## Sr<sub>3</sub>TaN<sub>3</sub> in Cmcm
BLYP results
remark: doubtful: it includes the strain energy of another functional's geometry
formation energy: -1.32 eV per atom

## MoCu<sub>2</sub>B<sub>4</sub> in Immm
DFT (r2SCAN) results
formation energy: 0.05 eV per atom

## Ru<sub>3</sub>CoPt<sub>2</sub>Ni<sub>2</sub> in Pmmm
DFT (PBEsol) results
formation energy: 0.08 eV per atom

## Fe2NiZnP in P4/mmm
PET-OMat-S (machine-learned potential) results
remark: not the ground state
formation energy: 0.16 eV per atom

## Cu2RhBr6 in R-3
r2SCAN+D3(BJ) results
formation energy: -0.63 eV per atom

## Cs<sub>2</sub>SF<sub>2</sub>Br<sub>4</sub> in I4/mmm
hybrid DFT (HSE06) results
formation energy: -1.29 eV per atom

## C<sub>34</sub>H<sub>24</sub>Te<sub>2</sub> in C2/c
SCAN+rVV10 results
formation energy: 0.06 eV per atom

## TaTcIrGa in P4<sub>2</sub>/mmc
hybrid DFT (HSE06) results
remark: doubtful: it includes the strain energy of another functional's geometry
formation energy: -0.68 eV per atom

## LuCu<sub>2</sub>O<sub>4</sub> in I4<sub>1</sub>/a
MACE-MPA-0 (machine-learned potential) results
formation energy: -1.85 eV per atom

## MnTe5 in Cmmm
rMS-RPBEl results
remark: not the ground state; doubtful: it includes the strain energy of another functional's geometry
formation energy: -0.10 eV per atom

## FrKAlAgCl<sub>6</sub> in F-43m
DFT (r2SCAN) results
formation energy: -1.75 eV per atom

## Tl2Ga2S3Te in Pm
DFT (PBEsol) results
formation energy: -0.28 eV per atom